First-principles data

With PET-OMat-S (machine-learned potential), we obtain for GeSi7(0 1 0) surface (Cmm2) (9.5 Å film, hydrogen-capped) an E_surf with the bulk solid and H2 molecules as reference states of 0.350 J m-2. With DFT-PBEsol, we obtain for TaW2MoN4 (Amm2) an electronic DOS in a window of about ±0.4 eV centered on the Fermi energy of 0.424 states/eV per atom. Calculations on a 2D sheet of Nb2InScS4Se4 (Cm) (2 layers) with r2SCAN+rVV10 yield a computed band-gap energy of 0.00 eV. With PET-MAD-S 1.6 (machine-learned potential), we obtain for Ge2Sb2Se2Te3 (Cm) a ΔE_f of -0.09 eV/atom.